## Re diffusion in bulk hcp Ru
DFT (r2SCAN) results
remark: this method missed its lab check
activation enthalpy of diffusion, including any defect formation enthalpy: 5.30 eV